DFT results

Task: estimate the GGA-PBE result for Ni2TaTe2 (nickel tantalum telluride) [Pnma, no. 62].
Answer: theoretical density 8.87 g cm⁻³, formation energy with respect to competing phases 93 meV atom⁻¹, cohesive energy (E_coh) 4.78 eV per atom and DOS at the Fermi level 0.69 per eV per atom

Task: estimate the GGA-PBE result for berlinite aluminum phosphate.
Answer: theoretical density 2.46 g cm⁻³, formation energy with respect to competing phases 9 meV atom⁻¹ and cohesive energy (E_coh) 5.85 eV per atom
As measured, it has a density of 2.59 g/cm³ (hexagonal, 298 K).

Q: What does GGA-PBE give for AgLuS2 (silver lutetium sulfide) [R-3m, no. 166]?
A: The theoretical density is 5.57 g cm⁻³ and the cohesive energy (E_coh) is 4.50 eV per atom.

Q: What does GGA-PBEsol give for YTaN2 [P63/mmc] (compare: mixture)?
A: The volume V from the PBE functional revised for solids (PBEsol) is 11.82 Å³/atom and the E_form at the PBEsol level is -1.629 eV per atom.

Task: estimate the r2SCAN meta-GGA result for ScPdAs [F-43m].
Answer: theoretical density 6.64 g cm⁻³ and cohesive energy (E_coh) 4.81 eV per atom

Q: What does rev-vdW-DF2 give for RbSnF3 (rubidium tin fluoride) [R3m, no. 160]?
A: The heat of formation is -2.56 eV per atom.

Q: What does r²SCAN+rVV10 give for CsHoS2 (cesium holmium sulfide) [R-3m, no. 166] (remark: 4f moments left out)?
A: The total magnetic moment per atom is 0.00 Bohr magnetons per atom.

Task: estimate the r²SCANh result for La4B3N6 [C2/m].
Answer: heat of formation -1.42 eV per atom

Task: estimate the r2SCAN meta-GGA result for Ag3AsO4 [P-43n].
Answer: total magnetic moment per atom 0.00 Bohr magnetons per atom

Q: What does r2SCAN meta-GGA give for DyAl2Ge2 (dysprosium aluminum germanide) [P-3m1, no. 164]?
A: The cell volume per atom is 20.5 Å³/atom.

Task: estimate the r²SCAN+U result for NaMn2F6 [Fdd2].
Answer: maximum local magnetic moment 4.14 μB, magnetic polarization J 0.79 T and magnetic energy difference ΔE = E_other − EFM (lowest-energy other order) 2 meV per magnetic atom

Q: What does r2SCAN meta-GGA give for RbV2HSe2 [P4/mmm, no. 123]?
A: The cell volume per atom is 20.1 Å³/atom.